{"compound": "CaPtP", "space_group": "#187", "method": "anisotropic Eliashberg theory in PBEsol", "superconducting temperature by anisotropic Eliashberg theory [K]": 2.3}
{"compound": "La2Cu", "space_group": "C2/m", "method": "anisotropic Eliashberg theory in PBEsol", "superconducting temperature by anisotropic Eliashberg theory [K]": 5.0}